First-principles data

With r2SCAN, we obtain for MgBe2ZnSeS3 (Cm) an ε(0) of 7.9.